Calculated properties

With HSE06 hybrid DFT, we obtain for AgPt (Pm-3m) (remark: without LO-TO splitting) a highest zone-center phonon frequency of 171 cm⁻¹. With DFT (PBEsol), we obtain for BaGaPt (P-6m2) a volume of 25.7 Å³ per atom. Calculations on AlGa2SbO7 (Cm) with optB88-vdW yield a hole mass (harmonic mean over directions) of 3.422 m_e. Calculations on Na3ScP2O8 (C2/m) with DFT (PBEsol) yield a theoretical smallest direct gap of 4.342 eV. With SCAN, we obtain for BaNO2Ta (P4mm) (remark: doubtful) a hole mass (harmonic mean over directions) of 1.415 m_e. Calculations on NiAs-type magnesium selenide (P6_3/mmc) ((0001)-plane biaxial strain: +0.75%) with MS0 yield an energy relative to the unstrained cell of 1.030 meV/atom and a mean in-plane stress, positive in tension of 1.147 GPa. With r2SCAN meta-GGA, we obtain for B2GeMgN4 (I-42m) (+2.4% axial strain along [100] at fixed cross-section) a mean distance to the nearest neighbour of 1.721 Å, a shortest distance from Ge to its first shell of neighbours of 1.862 Å and a longest distance from Ge to its first shell of neighbours of 1.862 Å. Calculations on Co2HfSi2 (I4/mmm) ((100) plane strained biaxially by +1.5%, remaining dimensions unchanged) with HSE06 hybrid DFT yield a density of states within about 0.2 eV of the Fermi level of 0.293 states/eV per atom, an energy relative to the unstrained cell of 8.606 meV/atom and a mean in-plane stress, positive in tension of 6.922 GPa. With BLYP, we obtain for Br2CsIn (R-3m) ((0001) plane strained biaxially by +2.25%, remaining dimensions unchanged) a theoretical band gap of 2.86 eV. With PET-OMAD-S (machine-learned potential), we obtain for Ca5MgTe6 (P31m) (remark: doubtful) a shear modulus (Hill average) of 10.27 GPa, a Young's modulus (Hill average) of 27.75 GPa, a highest zone-centre vibration of the computed cell of 218.4 cm⁻¹ and a Poisson's ratio (Hill average) of 0.351. Calculations on AlBaSc (I4/mmm) with HSE06 hybrid DFT yield a shear modulus (Hill average) of 21.87 GPa, a Young's modulus (Hill average) of 53.13 GPa, an elastic constant C11 of 77.41 GPa, an elastic constant C12 of 5.91 GPa, an elastic constant C13 of 15.46 GPa and an elastic constant C33 of 52.53 GPa. With HSE06 hybrid DFT, we obtain for MgSnAs2 (Pna21) a theoretical smallest direct gap of 1.331 eV. With DFT-LDA, we obtain for S2Se4SnTiZr (Cm) (remark: doubtful: the cell and its end members may not have kept one structure) an energy of mixing from TiSn2S2Se4 and TiZr2S2Se4 in the C2/m structure of 15.35 meV/atom. With HSE06 hybrid DFT, we obtain for Al3NP2 (Imm2) a theoretical smallest direct gap of 1.088 eV. With TPSS, we obtain for TiNbGa2As2 (P4mm) (on the lattice of TiNbSi2As2) a density of states within about 0.2 eV of the Fermi level of 0.450 states/eV per atom. Calculations on InGaAl3N5 (R3m) with DFT-LDA yield a volume of 11.4 Å³ per atom. Calculations on AsIn2N (P4/mmm) (pressure: 8 GPa) with r2SCAN meta-GGA yield a volume of 16.9 Å³ per atom. With DFT (PBEsol), we obtain for Mg3Zn3S5Se (P3m1) a lowest optical phonon at the zone centre (negative if imaginary) of 31.02 cm⁻¹, a mean electronic relative permittivity of 5.222, a long-wavelength refractive index (mean over directions) of 2.285 and a birefringence (extraordinary less ordinary index) of -0.050. Calculations on Bi2HfO6Sr (R3) with DFT (PBEsol) yield a bulk modulus of 91 GPa. Calculations on B2IrRhSr (I-4m2) with HSE12s yield a bulk modulus of 108 GPa. With DFT-LDA, we obtain for GeLa4P (P4/mmm) a formation energy of -0.77 eV per atom. With r2SCAN meta-GGA, we obtain for CuAuSn (F-43m) a density of 10.48 g/cm³, a mean distance to the nearest neighbour of 2.692 Å, a lattice constant a of 6.217 Å and a mean distance from the Cu site to its 4 nearest neighbours of 2.692 Å. Calculations on CsScS2O8 (P-3m1) with r2SCAN meta-GGA yield a lattice constant a of 5.288 Å, a lattice constant c of 8.488 Å, a density of 2.989 g/cm³ and a mean distance to the nearest neighbour of 1.666 Å. Experimentally, CsScS2O8 (trigonal, anhydrous alum type, P321) has a density of 3.065 g/cm³ (293 K, pycnometry). With SevenNet-l3i5+D3(BJ) (machine-learned potential), we obtain for S4SnZn2 (I-4) a shear modulus (Hill average) of 22.45 GPa, a Young's modulus (Hill average) of 57.82 GPa, an elastic constant C11 of 60.98 GPa, an elastic constant C12 of 40.68 GPa, an elastic constant C13 of 35.96 GPa and an elastic constant C33 of 61.65 GPa. With r2SCAN meta-GGA, we obtain for NaLa2TaO6 (P21/c) (+1.5% shear strain between [010] and [100]) an energy relative to the unstrained cell of 0.549 meV/atom and a shear stress of 0.845 GPa. With r2SCAN meta-GGA, we obtain for FrI2K (R-3m) ((0001)-plane biaxial strain: -1.5%) a lowest optical phonon at the zone centre (negative if imaginary) of 45.69 cm⁻¹, a mean electronic relative permittivity of 2.762, a long-wavelength refractive index (mean over directions) of 1.662 and a birefringence (extraordinary less ordinary index) of 0.021. With HSE06 hybrid DFT, we obtain for CuHfSn (P4/nmm) a bulk modulus of 119 GPa. Calculations on BaO2Sr (Pbcm) ((2+2) SL) with r2SCAN meta-GGA yield a volume of 18.7 Å³ per atom. Calculations on AgCl6Cs2Rh (P-3m1) ((10-10)-plane biaxial strain: +2%) with DFT (PBEsol) (remark: without LO-TO splitting) yield a highest zone-center phonon frequency of 315 cm⁻¹. Calculations on InMgN2Ti4 (P-6m2) with HSE06 hybrid DFT yield a density of states within about 0.2 eV of the Fermi level of 0.397 states/eV per atom. With DFT (PBEsol), we obtain for CoSiTl (P2_1/m) a density of states within about 0.2 eV of the Fermi level of 0.570 states/eV per atom, a shear modulus (Hill average) of 34.12 GPa, a Young's modulus (Hill average) of 91.89 GPa, a Poisson's ratio (Hill average) of 0.347, a longitudinal speed of sound in a polycrystal of 3.824 km/s and a transverse speed of sound in a polycrystal of 1.852 km/s. Calculations on Zn3S2Te (P3m1) with DFT (PBEsol) yield a volume of 22.0 Å³ per atom.